Computed values

Formula; System; Functional; Smallest interatomic distance between non-bonded adsorbate Cl and surface Cl atoms [Å]; Maximum adsorption-induced Si–Cl bond length change [Å]; Maximum adsorption-induced Si–H bond length change [Å]
SiHCl3 on the Ge(100)-(2×1):Cl surface, one Cl on every dimer atom; molecular adsorbate, areal density 0.78 nm⁻²; r²SCAN+rVV10; 3.70; 0.003; -0.003